Simulation summary

* HfTiTaNb (space group P4mm): r2SCAN ħω_p 4.58 eV, Fermi velocity vF (rms) 3.73 ×10⁵ m/s, ρλ 9.13 ×10⁻¹⁶ Ω m², min. plasma freq. 3.81 eV, plasma frequency along the direction where it is highest 4.92 eV, resistivity–mean free path product along the best axis 7.81 ×10⁻¹⁶ Ω m²
* Sr₂PdCuAs₄ (space group Amm2): r2SCAN As 4p PDOS per atom integrated over occupied states 3.9, EF-referenced center of mass of the occupied As 4p partial DOS -3.27 eV
* C₃H₅N₅O (space group P2₁/c): HSE06 calculated minimum direct band gap 4.85 eV, calculated fundamental gap including spin–orbit effects 4.85 eV
* CuZnF₄ (space group I4̄): r2SCAN Cu–F nearest-neighbor distance 1.88 Å, Zn–F nearest-neighbor distance 1.91 Å
* BaRuGe₂ (space group P2₁/m): r2SCAN Ge 4p PDOS per atom integrated over occupied states 3.0, EF-referenced center of mass of the occupied Ge 4p partial DOS -2.60 eV
* BaCaPt₂Zn₂ (space group P3̄m1): r2SCAN width of the photon-energy range with hyperbolic dispersion 0.00 eV, mean imaginary dielectric constant ε₂ due to interband transitions at wavelengths of 800 to 2500 nm 23
* HfSnMoO₆ (space group P4₂nm): r²SCAN shifted to the HSE06 gap index of refraction at 589 nm for light polarized perpendicular to the c-axis 1.87, c-axis refractive index at 589 nm 1.13
* BaPb₂MnCl₈ (space group P2/m): r²SCAN+U+rVV10 formation energy from the elements -1.75 eV atom⁻¹